Calculated properties

When an O atom (neighbours Ga at 1.85 Å (which has 4 O), Ga at 1.91 Å (4 O), Zn at 2.11 Å (4 O); 1.55 Å from the defect) at an O vacancy (charge +2; the missing O was bonded to 2 Ga and 2 Zn; nearest metals Ga at 1.8 Å, Ga at 2.0 Å, Zn at 2.1 Å, Zn at 2.6 Å and Zn at 3.4 Å) in gallium zinc oxide (amorphous, 1 Ga per 1 Zn) (1 eV broadening, energy scale calibrated to ZnO's measured peak) is calculated with r²SCAN with half a core hole (remark: such values missed their lab check; a learned potential made the glass), the O K-edge absorption threshold (taken at a cross-section of 0.25 Mb) is 532.43 eV, the centroid energy of the O K-edge absorption spectrum between 528 and 548 eV is 538.72 eV, the photon energy of the 1st of 3 absorption maxima at the oxygen K edge is 534.4 eV, the energy of the 2nd of 3 peaks in the O K-edge XANES is 541.7 eV and the oxygen K-edge NEXAFS peak position (3rd peak out of 3) is 545.8 eV.

We ran LAK with a full core hole on r²SCAN geometries on an O atom (neighbours Ga at 1.86 Å (which has 5 O), Ga at 1.92 Å (5 O), In at 2.24 Å (5 O)) in amorphous In-Ga oxide (In:Ga = 3:1) (defect-free, quenched sample 6, 1 eV broadening, energy scale calibrated to ZnO's measured peak) (remark: such values missed their lab check; a learned potential made the glass) and found that its O K-edge absorption threshold (taken at a cross-section of 0.25 Mb) is 532.20 eV, its centroid energy of the O K-edge absorption spectrum between 528 and 548 eV is 538.89 eV, its photon energy of the 1st of 3 absorption maxima at the oxygen K edge is 534.7 eV, its energy of the 2nd of 3 peaks in the O K-edge XANES is 538.8 eV and its oxygen K-edge NEXAFS peak position (3rd peak out of 3) is 542.8 eV.

We ran r²SCAN with a full core hole on an O atom (neighbours Zn at 1.95 Å (which has 4 O), Zn at 2.01 Å (5 O), Zn at 2.04 Å (4 O), Zn at 2.07 Å (4 O)) in amorphous 5:1:6 indium-gallium-zinc oxide (defect-free, quenched sample 5, 1 eV broadening, energy scale calibrated to ZnO's measured peak) (remark: such values missed their lab check; a learned potential made the glass) and found that its O K-edge absorption threshold (taken at a cross-section of 0.25 Mb) is 532.13 eV, its centroid energy of the O K-edge absorption spectrum between 528 and 548 eV is 538.13 eV, its photon energy of the 1st of 2 absorption maxima at the oxygen K edge is 535.2 eV and its energy of the 2nd of 2 peaks in the O K-edge XANES is 546.4 eV.

When an O atom (neighbours In at 2.12 Å (which has 6 O), In at 2.15 Å (4 O), In at 2.22 Å (6 O), In at 2.33 Å (5 O); 2.38 Å from the defect) at an O vacancy (charge 0; the missing O was bonded to 4 In; nearest metals In at 1.6 Å, In at 1.9 Å, In at 2.0 Å, In at 2.7 Å and In at 3.6 Å) in amorphous In-Ga-Zn oxide (In:Ga:Zn = 4:1:1) (1 eV broadening, energy scale calibrated to ZnO's measured peak) is calculated with LAK with a full core hole on r²SCAN geometries (remark: such values missed their lab check; a learned potential made the glass), the O K-edge absorption threshold (taken at a cross-section of 0.25 Mb) is 530.91 eV, the centroid energy of the O K-edge absorption spectrum between 528 and 548 eV is 538.18 eV, the photon energy of the 1st of 4 absorption maxima at the oxygen K edge is 533.2 eV, the energy of the 2nd of 4 peaks in the O K-edge XANES is 535.0 eV, the oxygen K-edge NEXAFS peak position (3rd peak out of 4) is 539.1 eV and the X-ray absorption peak energy Ep (O K edge, 4th of 4 peaks) is 544.2 eV.

When an O atom (neighbours In at 2.13 Å (which has 5 O), In at 2.16 Å (5 O), In at 2.23 Å (6 O), In at 2.27 Å (6 O); 2.84 Å from the defect) at an O vacancy (charge 0; the missing O was bonded to 1 In, 1 Ga and 1 Zn; nearest metals Ga at 1.7 Å, Zn at 1.7 Å, In at 2.2 Å, In at 3.0 Å and Zn at 3.3 Å) in amorphous 2:1:3 indium-gallium-zinc oxide (1 eV broadening, energy scale calibrated to ZnO's measured peak) is calculated with r²SCAN with a full core hole (remark: such values missed their lab check; a learned potential made the glass), the O K-edge absorption threshold (taken at a cross-section of 0.25 Mb) is 531.40 eV, the centroid energy of the O K-edge absorption spectrum between 528 and 548 eV is 538.16 eV, the photon energy of the 1st of 2 absorption maxima at the oxygen K edge is 532.4 eV and the energy of the 2nd of 2 peaks in the O K-edge XANES is 538.9 eV.

We ran r²SCAN with half a core hole on an O atom (of a hydroxyl; neighbours Ga at 1.97 Å (which has 5 O), Ga at 1.97 Å (5 O); H at 0.974 Å; 0.97 Å from the defect) at interstitial H (charge +1; as a hydroxyl; nearest metals Ga at 2.4 Å, Ga at 2.5 Å, Ga at 2.9 Å, Ga at 2.9 Å and In at 3.4 Å) in amorphous 2:3:1 indium-gallium-zinc oxide (1 eV broadening, energy scale calibrated to ZnO's measured peak) (remark: such values missed their lab check; a learned potential made the glass) and found that its O K-edge absorption threshold (taken at a cross-section of 0.25 Mb) is 534.20 eV, its centroid energy of the O K-edge absorption spectrum between 528 and 548 eV is 540.50 eV, its photon energy of the 1st of 2 absorption maxima at the oxygen K edge is 538.3 eV and its energy of the 2nd of 2 peaks in the O K-edge XANES is 542.6 eV.

When an O atom (neighbours Ga at 1.88 Å (which has 4 O), Ga at 1.88 Å (4 O), Ga at 2.05 Å (5 O)) in amorphous In-Ga-Zn oxide (In:Ga:Zn = 3:2:1) (defect-free, quenched sample 3, 1 eV broadening, energy scale calibrated to ZnO's measured peak) is calculated with r²SCAN with half a core hole (remark: such values missed their lab check; a learned potential made the glass), the O K-edge absorption threshold (taken at a cross-section of 0.25 Mb) is 532.55 eV, the centroid energy of the O K-edge absorption spectrum between 528 and 548 eV is 539.16 eV, the photon energy of the 1st of 2 absorption maxima at the oxygen K edge is 536.9 eV and the energy of the 2nd of 2 peaks in the O K-edge XANES is 539.1 eV.

When an O atom (neighbours Ga at 1.90 Å (which has 4 O), Ga at 2.00 Å (5 O), Zn at 2.03 Å (4 O), Zn at 2.09 Å (4 O)) in gallium zinc oxide (amorphous, 1 Ga per 2 Zn) (defect-free, quenched sample 4, 1 eV broadening, energy scale calibrated to ZnO's measured peak) is calculated with r²SCAN with a full core hole (remark: such values missed their lab check; a learned potential made the glass), the O K-edge absorption threshold (taken at a cross-section of 0.25 Mb) is 532.42 eV, the centroid energy of the O K-edge absorption spectrum between 528 and 548 eV is 538.86 eV, the photon energy of the 1st of 2 absorption maxima at the oxygen K edge is 534.2 eV and the energy of the 2nd of 2 peaks in the O K-edge XANES is 537.9 eV.